Q: What does r²SCAN+rVV10 give for Fm-3m Au(100) on P-3m1 La2O2S(0001) (remark: this method failed a lab check: work of separation)?
A: The work of separation (WoS) is 0.910 J/m².

Task: estimate the r²SCAN+rVV10 result for rhombohedral BaTiF₆(011̄2) on a monoclinic MgWO₄(110) substrate.
Answer: work of separation (WoS) 1.27 J/m², shortest distance across the interface 2.02 angstrom and interfacial dipole -1.33 eV

Q: What does r²SCAN+rVV10 give for trigonal SnS₂(0001) on an α-Bi₂Ti₄O₁₁(201̄) substrate?
A: The work of separation (WoS) is 0.280 J/m², the shortest distance across the interface is 2.81 angstrom and the interfacial dipole is -0.0161 eV.

Q: What does r²SCAN+rVV10 give for D88 Ti₅Si₃(101̄0) on a CsCl-type HoMg(110) substrate?
A: The work of separation (WoS) is 2.83 J/m², the shortest distance across the interface is 2.76 angstrom and the Φ(Ti₅Si₃) − Φ(HoMg) is -0.0789 eV.

Q: What does r²SCAN+rVV10 give for cubic AlAs(110) on a cubic AlP(110) substrate?
A: The work of separation (WoS) is 2.16 J/m², the shortest distance across the interface is 2.36 angstrom and the interfacial dipole is 0.0238 eV.

Q: What does r²SCAN+rVV10 give for α-Al(100) on a tetragonal WB(001) substrate?
A: The work of separation (WoS) is 3.25 J/m², the shortest distance across the interface is 2.22 angstrom and the Φ(Al) − Φ(WB) is -0.339 eV.

Task: estimate the r²SCAN+rVV10 result for P42/mnm GeO2(100) on P4/nmm PrOI(001).
Answer: work of separation (WoS) 0.209 J/m², shortest distance across the interface 3.42 angstrom and interfacial dipole 0.145 eV

Task: estimate the r²SCAN+rVV10 result for P4/nmm TaMoN(001) on F-43m BeS(100) (remark: this method failed a lab check: work of separation).
Answer: work of separation (WoS) 1.39 J/m²